{"compound": "YAl2N3", "space_group": "Cmc21", "method": "r²SCAN", "average net Bader charge per Y atom [e]": 2.03, "average net Bader charge per Al atom [e]": 2.48, "average net Bader charge per N atom [e]": -2.33}
{"compound": "Cl7Pu3Te", "space_group": "P3m1", "method": "r²SCAN+rVV10", "EFG tensor eigenvalue V_zz for Te [×10²¹ V/m²]": 4.51, "EFG asymmetry (Te)": 0.00}